Within PET-OMAD-S (machine-learned potential), a neutral Zn-on-Au antisite in Ca2Au3Zn6 in P31m (33-atom cell, from the pure elements) is found to have an E_form of 0.77 eV.
Within vdW-DF-C09, Sb substituting for Sn (next to 5 Se and 1 Te) in Sn2Se3Te in Pm (1 in 8) (remark: doubtful: it includes the strain energy of another functional's geometry) is found to have a ΔE_sub of 0.57 eV.
Within HSE06+D3(BJ), TeAsCl in P3m1 is found to have a theoretical band gap of 1.63 eV.
VAlO4 in Cmcm was studied in MACE-MPA-0 (machine-learned potential), where its G_H equals 62.01 GPa, its aggregate Young's modulus Y (VRH) equals 155.4 GPa, its highest Γ-point phonon frequency of the simulation cell equals 928.4 cm^-1, its ν (Hill average) equals 0.253, its polycrystalline longitudinal sound velocity equals 7.380 km s⁻¹ and its polycrystalline transverse sound velocity equals 4.243 km s⁻¹.
Within TM, FeCr4 in I4/m is found to have a net spin moment of 0.39 μB/atom.
Within GGA-PBEsol, a neutral Ga-on-Mn antisite in Mn2ZnGa in P4/mmm (32-atom cell, from the pure elements) is found to have an E_form of 0.11 eV.
Within GLLB-SC, MgCa2PAs in Cmc21 is found to have an electron band mass of 0.40 m0.
Si replacing As (Si_As) (site 3 of 3) in In8As7Sb in R3 (site fraction 1/14) was studied in r²SCAN+D4, where its theoretical energy gap between occupied and unoccupied states equals 0.000 eV.
BaSbAs in P3m1 was studied in r²SCAN+SOC (remark: doubtful: it includes the strain energy of another functional's geometry), where its E_f equals -0.85 eV atom⁻¹.
A (11-20)-oriented surface of Nb3ZrC3 in R3m (thickness t = 4.7 Å) was studied in r²SCAN, where its theoretical band gap equals 0.00 eV.
Within r²SCAN, a neutral missing Sb atom (v_Sb) (site 1 of 2) in B5PAs2Sb2 in Imm2 (50-atom supercell) is found to have a theoretical largest E_g near the Fermi energy of 0.370 eV and a theoretical energy gap between occupied and unoccupied states of 0.000 eV.
A (110) film of TiV2 (about 9 Å thick, with Zr for the outermost Ti) was studied in r²SCAN, where its DOS near E_F (about ±0.2 eV) equals 1.568 states/eV per atom.
A (101)-oriented surface of U2O2Te in I4/mmm (thickness t = 3.7 Å) was studied in PBEsol+SOC, where its surface energy equals 1.04 J/m2.
The (10-11) surface of Mg2In7 in P-31m (8.4 Å film) was studied in HSE, where its WF equals 3.90 eV.
Within MACE-MPA-0 (machine-learned potential), P substituting for As (next to 6 Ti) in TiNbCAs in P-6m2 (1 in 8) is found to have a ΔE_sub of -0.44 eV.
Within r²SCAN+D3(BJ), the (010) surface of Ba2Bi2O2Te3 in C2/m (4.3 Å film) is found to have a VBM depth below vacuum of 4.88 eV.
ZnTi6Te2 in P-62m was studied in DFT-LDA, where its DOS near E_F (about ±0.4 eV) equals 0.904 states/eV per atom.
Within MACE-MPA-0 (machine-learned potential), ZnRh2Ca2 in C2/c is found to have a G_H of 24.56 GPa, an aggregate Young's modulus Y (VRH) of 64.65 GPa, a ν (Hill average) of 0.316, a polycrystalline longitudinal sound velocity of 4.061 km s⁻¹, a polycrystalline transverse sound velocity of 2.106 km s⁻¹ and an elastic-constant Debye temperature T_D of 254.1 K.
A (11-20)-oriented surface of Al4AgYGe2 in R-3m (thickness t = 6.3 Å) was studied in r²SCAN, where its DOS near E_F (about ±0.2 eV) equals 0.234 states/eV per atom.
Within r²SCAN, Ni3ZrHf in Cmc21 is found to have an E_f of -0.39 eV atom⁻¹.
Within r²SCAN, Si substituting for Al (next to 1 Ni and 7 Ru) in Ru6NiAl7 in R-3 (1 in 14) is found to have a ΔE_sub of -0.35 eV.
Sn substituting for In (next to 4 Ca, 2 Ga and 6 In) in Ca2In5Ga in I4/mmm (1 in 20) was studied in GGA-PBEsol, where its ΔE_sub equals -0.17 eV.
Within r²SCAN+rVV10, a sheet of V2NiF12 in P-1 (layer count 1) is found to have an electron affinity (EA) of 6.93 eV.
Within r²SCAN, a neutral missing P atom (v_P) (4-fold site) in Cd4CsP3 in P4/mmm (32-atom supercell) is found to have an average outward displacement of the defect's nearest neighbors of -0.152 Å and a largest displacement magnitude among host-lattice atoms of 0.152 Å.
Within EAM (force field), Ni2PtPdFe2Co2 in P2/m is found to have a mean atomic volume of 12.0 Å³ per atom.
Within r²SCAN+SOC, the (010) surface of CdSiN2 in Pna21 (6.7 Å film) (remark: doubtful: it includes the strain energy of another functional's geometry) is found to have a surface energy of 1.89 J/m2.
Within HSE, the (100) surface of Mg4ZnSe5 in I-4m2 (8.3 Å film) is found to have a theoretical direct gap E_g,dir of 3.508 eV.
Within rVV10, CoMn2O6 in C2/m (remark: not the ground state) is found to have a mean atomic volume of 10.5 Å³ per atom.
Within BEEF-vdW, the (110) surface of CrMnRuAs in F-43m (8.3 Å film) is found to have a net spin moment of 1.83 μB/atom.
Within GGA-PBEsol, a neutral Pb interstitial in Ba3Ti2PbO9 in Amm2 (30-atom cell) (remark: doubtful: the moment doesn't fit the electron count, so bands are partly filled on this k-mesh) is found to have a total spin magnetic moment of the cell of 0.889 Bohr magnetons and a largest single-site spin moment (m_max) of 0.075 Bohr magnetons.
Neutral interstitial Ta (Ta_i) in TaZrHfS6 in P312 (27-atom simulation cell, with respect to the elemental phases) was studied in rVV10, where its E_form equals -0.15 eV.
Al2SiS in I-42d was studied in r²SCAN, where its mean atomic volume equals 21.6 Å³ per atom.